Calculated properties

- ordered W0.2Mo0.8S2 (space group Cm), two-dimensional (2D) nanosheet, 2 layers: HSE12 (remark: doubtful) ionization energy 6.04 eV
- SnSb3 (space group R-3m), Si substituting for Sb, 1 in 24: vdW-DF-C09 density of states within about 0.4 eV of the Fermi level 0.357 states/eV per atom
- Ga3Sc5 (space group C2/m): DFT-PBEsol density of states within about 0.4 eV of the Fermi level 0.981 states/eV per atom
- Pd4Mg8Ca (space group C2/m), Ca-site Ti (Ti_Ca), 1 in 4: DFT-PBEsol lattice constant a 10.87 Å, lattice constant b 9.300 Å, lattice constant c 5.620 Å, mean distance from the doped site to its 20 nearest neighbours 3.406 Å, change in volume per atom -1.169 %
- CuAlSe2 (space group R3m), (11-20) surface, 11.9 Å film: MACE-MPA-0 (machine-learned potential) surface energy 0.23 J/m2
- Ga3Co4Cr (space group P4/mmm): optB88-vdW (remark: doubtful: the average over energy may be far from the value at the Fermi level itself, and can even change the other way) spin polarisation near the Fermi level 44.36 %
- ordered Hf0.25Zr0.25Ti0.5N (space group P4/mmm), neutral missing N atom (V_N) (next to 4 Hf and 2 Ti), 32-atom cell, from the pure elements: SevenNet-0 (machine-learned potential) defect formation energy 3.46 eV
- Pd5AuAl6 (space group P2/m), Ag substituting for Pd (site 2 of 3), 1 in 20: DFT-PBEsol density of states within about 0.4 eV of the Fermi level 0.278 states/eV per atom